[HSE06] La1 N3 Rh1 (Cmmm): calculated band-gap energy = 0.00 eV
[r2SCAN+U] Co1 H6 O6 Sr2 (P2_1/c): Vzz(Sr) = -2.45 ×10²¹ V/m², asymmetry parameter η of the Sr EFG tensor = 0.62, size of the Sr NMR quadrupolar coupling CQ = 18.0 MHz, highest Sr NQR frequency = 2.91 MHz, Vzz(Co) = 10.8 ×10²¹ V/m², asymmetry parameter η of the Co EFG tensor = 0.13
[r2SCAN] Al4 Ni2 Zn1 Zr1 (I4/mmm): volume per atom = 14.4 Å³/atom
[r2SCAN+rVV10] Br4 I2 Te1 Tl2 (I4/m): thallium 6s occupation number per atom = 2.0, barycentre of the filled part of the Tl 6s band referenced to the valence band edge Ev = -3.88 eV, thallium 6p occupation number per atom = 0.8, tellurium 5s occupation number per atom = 2.0, barycentre of the filled part of the Te 5s band referenced to the valence band edge Ev = -11.02 eV, tellurium 5p occupation number per atom = 3.0
[r2SCAN] B6 Ca1 Pt12 (R-3m): ΔHf = -0.31 eV atom⁻¹
[r2SCAN+rVV10 shifted to the HSE06 gap] Ag1 Cl2 Cs1 (P4/nmm): direct-transition absorption onset at α = 1 × 10⁴ cm⁻¹ = 4.44 eV, calculated absorption edge offset above Eg = 0.65 eV, direct-transition absorption onset at α = 10 × 10⁴ cm⁻¹ = 5.70 eV, direct contribution to the absorption coefficient at 589 nm = 0.00 per μm, maximum theoretical PV efficiency for a 0.5-micrometer-thick absorber (direct absorption only) = 0.0 %
[r2SCAN+rVV10] Ga2 Se2 Sr1 Te2 (Cccm): first-order pressure coefficient of the electronic gap = -41.4 meV/GPa, calculated volume deformation potential of the band gap aV = 1.29 eV, calculated hydrostatic deformation potential of the lowest direct gap (dE/d ln V) = 0.64 eV, inverse volume compressibility = 31.1 GPa
[r2SCAN] B31 RhSi: g(EF) = 0.27 per eV per atom